{"formula": "a-InGaZnO4 at a low density of 4.75 g/cm³", "case": "Ga atom (bonded to 4 O; 3.45 Å from the defect) at interstitial H (charge -1; as H on metal; nearest metals Ga at 1.6 Å, In at 2.9 Å, Zn at 2.9 Å, In at 3.1 Å and Zn at 3.1 Å)", "xc": "r²SCAN", "remark": "not checked against measurements; a learned potential made the glass; the structure isn't a minimum in HSE06; usually not the lowest form at this charge; includes a lasting rearrangement of the glass; without the cell's charged background, about 0.2 eV higher per unit of positive charge; with the core hole its sign may differ", "initial-state Ga 1s binding energy relative to the average for gallium in the defect-free film [eV]": 0.04, "initial-state gallium 1s core-electron binding energy minus that of the same atom without the defect [eV]": -0.23}